Calculated properties

| compound | space group | theory | result |
|---|---|---|---|
| SrYScTe$_{4}$ | No. 10 | r2SCAN meta-GGA | density 4.97 g/cm³; energy above competing phases 28 meV/atom; cohesive energy 4.39 eV/atom |
| Sc$_{3}$Hf$_{2}$Pb$_{3}$ | No. 193 | r2SCAN meta-GGA | density 9.77 g/cm³; energy above competing phases 31 meV/atom; cohesive energy 4.57 eV/atom; states at Fermi level 0.72 per eV per atom |
| LuPtSi$_{2}$ | No. 63 | r2SCAN meta-GGA | density 10.20 g/cm³; energy above competing phases 22 meV/atom; states at Fermi level 0.29 per eV per atom |
| LuPtAu2 | Pmmn | r2SCAN meta-GGA | density 17.39 g/cm³; energy above competing phases 30 meV/atom; cohesive energy 5.02 eV/atom; states at Fermi level 0.29 per eV per atom |
| TiZn$_{2}$ Laves phase | - | r2SCAN meta-GGA | density 6.69 g/cm³; energy above competing phases -54 meV/atom; cohesive energy 2.82 eV/atom; states at Fermi level 0.47 per eV per atom |
| Sr$_{2}$FeAlO$_{6}$ | No. 123 | r2SCAN meta-GGA | density 5.39 g/cm³; energy above competing phases 18 meV/atom; cohesive energy 5.48 eV/atom; states at Fermi level 0.25 per eV per atom |
| Mg$_{2}$CdTe$_{3}$ | No. 9 | r2SCAN meta-GGA | density 4.39 g/cm³; energy above competing phases 2 meV/atom; cohesive energy 2.78 eV/atom |
| ScRh2Sn2 | P4/nmm | r2SCAN meta-GGA | density 8.12 g/cm³; energy above competing phases 268 meV/atom; cohesive energy 4.81 eV/atom; states at Fermi level 0.62 per eV per atom |
| Mg$_{2}$GeSiP$_{4}$ | No. 82 | r2SCAN meta-GGA | density 2.65 g/cm³; energy above competing phases 2 meV/atom; cohesive energy 3.66 eV/atom |
| UGeTe$_{4}$ | No. 36 | r2SCAN meta-GGA | density 6.67 g/cm³; energy above competing phases 15 meV/atom; cohesive energy 3.64 eV/atom |
| LiSrCd$_{4}$ | No. 187 | r2SCAN meta-GGA | density 6.20 g/cm³; energy above competing phases 15 meV/atom; cohesive energy 1.57 eV/atom; states at Fermi level 0.54 per eV per atom |
| SbP | No. 160 | r2SCAN+D4 | density 5.48 g/cm³; energy above competing phases 85 meV/atom; states at Fermi level 0.07 per eV per atom |